[r²SCAN+rVV10] IrAsSe (Pca21): shear modulus = 112 GPa, Young's modulus = 276 GPa
[r²SCAN+rVV10] tetragonal NaSiBO₄ (I-4, #82): shear modulus = 60 GPa, Young's modulus = 152 GPa
[r²SCAN+rVV10] HfBi2 (Pnnm): shear modulus = 43 GPa, Young's modulus = 110 GPa
[r²SCAN+rVV10] oxammite ((NH₄)₂C₂O₄·H₂O): shear modulus = 13 GPa, Young's modulus = 34 GPa
[r²SCAN+rVV10] SnGeAs (R-3m): shear modulus = 31 GPa, Young's modulus = 78 GPa
[r²SCAN+rVV10] rhombohedral ZrSnO₃ (R-3, #148): shear modulus = 24 GPa, Young's modulus = 60 GPa
[r²SCAN] rhombohedral sodium bismuthate (R-3c, #167): shear modulus = 24 GPa, Young's modulus = 64 GPa
[r²SCAN+rVV10] cubic Cs₃LaF₆ (Ia-3, #206): shear modulus = 6 GPa, Young's modulus = 18 GPa
[r²SCAN+D4] Ir3Pt2Bi2Sb4 (P-3m1): shear modulus = 41 GPa, Young's modulus = 109 GPa
[r²SCAN] triclinic Ca₅Zn₇Mo₆O₃₀ (P-1, #2): shear modulus = 19 GPa, Young's modulus = 49 GPa
[r²SCAN] L21 Ni₂TaGa: shear modulus = 51 GPa, Young's modulus = 142 GPa
[r²SCAN] monoclinic Na₂LiYIn₂S₆ (C2/m, #12): shear modulus = 32 GPa, Young's modulus = 79 GPa
[r²SCAN] monoclinic MgNiPt₄Zn₄ (Pm, #6): shear modulus = 68 GPa, Young's modulus = 180 GPa
[r²SCAN] ScGeS3 (R-3): shear modulus = 18 GPa, Young's modulus = 43 GPa
[r²SCAN] tetragonal Ni₁₀Pd₅In₅N₃ (P4/mmm, #123): shear modulus = 60 GPa, Young's modulus = 162 GPa
[r²SCAN+rVV10] tetragonal NaAlGeSe₄ (I-4, #82): shear modulus = 8 GPa, Young's modulus = 22 GPa
[r²SCAN] trigonal Ce₂ZrO₆ (P-3m1, #164): shear modulus = 88 GPa, Young's modulus = 231 GPa
[r²SCAN] Zn2TeS (I-42d): shear modulus = 30 GPa, Young's modulus = 78 GPa
[r²SCAN] monoclinic Y₁₁ScCo₃₅GaB₂₄ (Cm, #8): shear modulus = 137 GPa, Young's modulus = 337 GPa
[r²SCAN] tetragonal V₄Mn₅Al (P4/m, #83): shear modulus = 82 GPa, Young's modulus = 191 GPa
[r²SCAN] MoTc2Ge (Fm-3m): shear modulus = 91 GPa, Young's modulus = 245 GPa
[r²SCAN] cubic Fe₂PtGa (F-43m, #216): shear modulus = 56 GPa, Young's modulus = 152 GPa
[r²SCAN] wurtzite-stannite Cu₂HgSiS₄: shear modulus = 30 GPa, Young's modulus = 81 GPa
[r²SCAN] Zr2CuSi2PSe (P4/nmm): shear modulus = 69 GPa, Young's modulus = 164 GPa